First-principles data

DFT-PBEsol run on (0 1 0) La2Cu3O6 surface (space group Cmmm) finished: surface energy per unit area = 0.30 J/m²